When substitutional Mn at a site 1.8 Å below the Cu(100) surface is calculated with rev-vdW-DF2, the vertical position of Mn above the clean surface's outermost atoms is -1.70 Å, the off-site relaxation distance of manganese is 0.05 Å, the closest manganese–copper contact distance is 2.53 Å, the Bader charge on Mn is 0.55 e, the shift in the total slab moment is 3.9 μ_B and the maximum displacement of the host atoms is 0.06 Å.